According to optB88-vdW, ordered Zr₀.₅Ti₁.₅B [Cm] has a density of electronic states g(E) within roughly 0.4 eV on either side of the Fermi level of 0.870 states/eV per atom and an energy of mixing ΔE_mix (reference states: Zr₂B and Ti₂B, both in space group C2/m) of 39.20 meV per atom.